DFT results

SrCdOTe in P63mc; vdW-DF2; c13: 26.33 GPa; c33: 56.83 GPa; c44: 17.44 GPa; Poisson's ratio from the Hill-averaged bulk and shear moduli: 0.303; longitudinal wave velocity of the polycrystalline aggregate: 3.594 km/s; polycrystalline transverse sound velocity: 1.911 km/s
In3GaSe2S2 in R3m; PBEsol+D3; c13: 21.52 GPa; c33: 54.00 GPa; c44: 17.52 GPa; Poisson's ratio from the Hill-averaged bulk and shear moduli: 0.272
Sc2BiAs in R-3m; GGA-PBEsol; c13: 62.09 GPa; c33: 113.3 GPa; c44: 58.12 GPa; Poisson's ratio from the Hill-averaged bulk and shear moduli: 0.285; longitudinal wave velocity of the polycrystalline aggregate: 4.371 km/s; polycrystalline transverse sound velocity: 2.397 km/s
SrLa2TiO6 in R-3; GGA-PBEsol; c13: 41.16 GPa; c33: 169.5 GPa; c44: 35.24 GPa; Poisson's ratio from the Hill-averaged bulk and shear moduli: 0.301; longitudinal wave velocity of the polycrystalline aggregate: 5.358 km/s; polycrystalline transverse sound velocity: 2.858 km/s
BaIr2Pd in R3m; GGA-PBEsol; c13: 39.37 GPa; c33: 116.2 GPa; c44: 13.66 GPa; Poisson's ratio from the Hill-averaged bulk and shear moduli: 0.324
Ba2SeH2 in P-3m1; LDA; c13: 26.18 GPa; c33: 64.45 GPa; c44: 21.60 GPa; Poisson's ratio from the Hill-averaged bulk and shear moduli: 0.276; longitudinal wave velocity of the polycrystalline aggregate: 3.695 km/s; polycrystalline transverse sound velocity: 2.055 km/s
BaCuSn in P-6m2; GGA-PBEsol; c13: 26.79 GPa; c33: 59.52 GPa; c44: 18.61 GPa; directionally averaged bare plasma frequency: 4.080 eV; Drude plasma frequency for light polarized in the basal plane: 4.873 eV; intraband plasma energy for polarisation parallel to the c axis: 1.562 eV
ordered Cd0.5Hg0.25Zn0.25S in P-4m2; GGA-PBEsol; c13: 57.88 GPa; c33: 81.78 GPa; c44: 28.48 GPa; Poisson's ratio from the Hill-averaged bulk and shear moduli: 0.362; longitudinal wave velocity of the polycrystalline aggregate: 4.085 km/s; polycrystalline transverse sound velocity: 1.902 km/s
Ba4AsBiO in I4mm; GGA-PBEsol; c13: 21.41 GPa; c33: 63.22 GPa; c44: 15.50 GPa; Poisson's ratio from the Hill-averaged bulk and shear moduli: 0.283; longitudinal wave velocity of the polycrystalline aggregate: 3.222 km/s; polycrystalline transverse sound velocity: 1.773 km/s
ZrGe5N8 in R-3m; GGA-PBEsol; c13: 106.9 GPa; c33: 370.2 GPa; c44: 121.0 GPa; Poisson's ratio from the Hill-averaged bulk and shear moduli: 0.243; longitudinal wave velocity of the polycrystalline aggregate: 7.796 km/s; polycrystalline transverse sound velocity: 4.540 km/s
ordered Mg0.5Cd0.5GeP2 in I-4; r²SCAN; c13: 58.53 GPa; c33: 95.20 GPa; c44: 51.48 GPa; Poisson's ratio from the Hill-averaged bulk and shear moduli: 0.282; longitudinal wave velocity of the polycrystalline aggregate: 5.705 km/s; polycrystalline transverse sound velocity: 3.144 km/s
Ba2CaTe3 in P-3m1; r²SCAN; c13: 23.77 GPa; c33: 53.01 GPa; c44: 26.61 GPa; Poisson's ratio from the Hill-averaged bulk and shear moduli: 0.253; longitudinal wave velocity of the polycrystalline aggregate: 3.505 km/s; polycrystalline transverse sound velocity: 2.016 km/s
MgHfGa2 in P4/mmm; GGA-PBEsol; c13: 64.58 GPa; c33: 185.5 GPa; c44: 63.33 GPa; Poisson's ratio from the Hill-averaged bulk and shear moduli: 0.236; longitudinal wave velocity of the polycrystalline aggregate: 4.636 km/s; polycrystalline transverse sound velocity: 2.725 km/s
Sr2SeI2 in P-3m1; vdW-DF2; c13: 9.32 GPa; c33: 22.57 GPa; c44: 5.52 GPa; Poisson's ratio from the Hill-averaged bulk and shear moduli: 0.282
Cr2In in I4/mmm; GGA-PBEsol; c13: 132.0 GPa; c33: 220.7 GPa; c44: 94.01 GPa; Poisson's ratio from the Hill-averaged bulk and shear moduli: 0.285; longitudinal wave velocity of the polycrystalline aggregate: 5.854 km/s; polycrystalline transverse sound velocity: 3.212 km/s
Ca2AuMg in P4/mmm; HSE06; c13: 29.51 GPa; c33: 48.54 GPa; c44: 26.99 GPa; Poisson's ratio from the Hill-averaged bulk and shear moduli: 0.292; longitudinal wave velocity of the polycrystalline aggregate: 3.497 km/s; polycrystalline transverse sound velocity: 1.896 km/s